| Compound | Space group | Functional | Remark | k (589 nm) |
|---|---|---|---|---|
| ordered Cd0.8Hg0.2O | I4/m | GGA-PBEsol | doubtful | 0.731 |